## BaFeP in P4/nmm, neutral Ba vacancy, 24-atom cell
PBEsol results
near-Fermi-level density of states (DOS, window half-width ≈ 0.4 eV): 0.838 states/eV per atom